DFT results

crystal & symmetry & system & method & remark & result \\
\hline
NiAs-type zirconium monotelluride & P6$_3$/mmc & - & DFT (PBEsol) & - & stiffness matrix element C33 210.1 GPa; stiffness matrix element C44 124.3 GPa; ν (Hill average) 0.240; polycrystalline longitudinal sound velocity 4.967 km s⁻¹; aggregate shear-wave velocity V$_S$ 2.904 km s⁻¹; θ$_D$ from the mean sound velocity 336.4 K \\
Mg$_2$MnCl$_6$ (magnesium manganese chloride) & - & substitutional S on the Cl site (S$_{Cl}$) (next to 1 Mg and 2 Mn) in a sheet, 1 in every 18 substituted & DFT-LDA & - & theoretical largest gap near E$_F$ 0.635 eV \\
HfMo$_2$Ti$_2$S$_5$Se$_5$ & Cm & - & r2SCAN+rVV10 & doubtful: the cell and its end members may not have kept one structure & mixing energy relative to Hf$_3$Ti$_2$S$_5$Se$_5$ and Mo$_3$Ti$_2$S$_5$Se$_5$ in the Cm structure 57.20 meV/atom \\
RuRh$_3$ intermetallic & - & thin (100)-oriented layer, thickness ≈ 8 Å & AM05 & - & vacuum work function 4.92 eV \\
Rb$_2$FeF$_5$ (rubidium iron fluoride) & P4/mmm & neutral F vacancy defect (v$_{F}$) (2-fold site), supercell of 32 atoms & DFT (PBEsol) & not the ground state & net spin magnetic moment per cell 19 μB; largest atomic spin magnetic moment 4.045 μB \\
Hg$_3$Zn$_3$Se$_3$STe$_2$ & Cm & - & DFT (PBEsol) & - & formation energy -0.34 eV per atom \\
Hf3Zr4TiN8 & Cm & neutral Hf vacancy (site 3 of 3), 48-atom cell, from the pure elements & r2SCAN meta-GGA & - & formation energy 1.99 eV \\
B2 YbIr(110) slab & - & thickness t = 9.3 Å & DFT (PBEsol) & - & vacuum work function 3.50 eV \\